DFT results

Within DFT-PBE, a neutral Ga monovacancy (V_Ga) in rhombohedral InGaS3 [No. 161] (30-atom cell) is found to have a mean outward shift of the defect site's first shell of neighbours of 0.054 Å and a largest shift of a host atom of 0.199 Å.

A neutral Ge monovacancy (V_Ge) in monoclinic TiNbSiGe [No. 8] (32-atom cell) was studied in DFT-r2SCAN, where its mean outward shift of the defect site's first shell of neighbours equals -0.086 Å and its largest shift of a host atom equals 0.261 Å.